| Formula | Symmetry | Theory | Result | observed |
|---|---|---|---|---|
| Al2SbAs | P-4m2 | DFT-r2SCAN | explicit (electron-phonon) part of the temperature derivative of the energy gap at 300 K -0.33 meV/K; electron-phonon zero-point renormalization of the band gap (fixed lattice) -57 meV; electron-phonon renormalization of the band gap at 300 K (fixed lattice) -125 meV | - |
| rock-salt ZnO | Fm-3m | DFT-r2SCAN | temperature derivative of the energy gap at 300 K -0.63 meV/K; energy gap shift due to zero-point motion -339 meV; vibrational correction to the energy gap at 300 K including zero-point motion -436 meV; thermal shift of the energy gap on going from 0 to 300 K -97 meV; Tr(ε∞)/3 4.80 | ZnO (wurtzite, P63mc): electronic permittivity 3.75 |
| ferroelectric orthorhombic HfO2 | - | DFT-r2SCAN | temperature derivative of the energy gap at 300 K -0.74 meV/K; energy gap shift due to zero-point motion -525 meV; vibrational correction to the energy gap at 300 K including zero-point motion -642 meV; thermal shift of the energy gap on going from 0 to 300 K -117 meV; Tr(ε∞)/3 4.70 | HfO2 (phase not stated): electronic permittivity 4 (from refractive index squared) |
| wurtzite-kesterite Cu2ZnSiS4 | - | DFT-r2SCAN | thermal-expansion term (dE_g/dT)_TE at 300 K -0.16 meV/K; band gap shift due to zero-point lattice expansion -39 meV; thermal expansion contribution to the band gap renormalization at 300 K (including zero-point expansion) -66 meV | - |
| Sr3AlO4F | I4/mcm | DFT-r2SCAN | explicit (electron-phonon) part of the temperature derivative of the energy gap at 300 K -0.90 meV/K; electron-phonon zero-point renormalization of the band gap (fixed lattice) -534 meV; electron-phonon renormalization of the band gap at 300 K (fixed lattice) -652 meV | - |
| In4AsP3 | P-43m | DFT-r2SCAN | thermal-expansion term (dE_g/dT)_TE at 300 K -0.08 meV/K; band gap shift due to zero-point lattice expansion -23 meV; thermal expansion contribution to the band gap renormalization at 300 K (including zero-point expansion) -34 meV | - |
| CaY2O4 | Fd-3m | DFT-r2SCAN | temperature derivative of the energy gap at 300 K -0.60 meV/K; energy gap shift due to zero-point motion -455 meV; vibrational correction to the energy gap at 300 K including zero-point motion -525 meV; thermal shift of the energy gap on going from 0 to 300 K -70 meV; Tr(ε∞)/3 3.50 | - |
| Ca2TiO4 | Pnma | DFT-r2SCAN | explicit (electron-phonon) part of the temperature derivative of the energy gap at 300 K -0.67 meV/K; electron-phonon zero-point renormalization of the band gap (fixed lattice) -545 meV; electron-phonon renormalization of the band gap at 300 K (fixed lattice) -647 meV | - |